Formula  Space group  Functional  Average volume per atom [Å³/atom]
Mg4ON2  Fd-3m  r²SCAN+rVV10  12.1
In5N4  R-3m, #166  r²SCAN+rVV10  17.1
ZnP2O6N2H6  P-3, #147  r²SCAN+D4  8.6
RhCdSn  Amm2, #38  DFT (r2SCAN)  20.9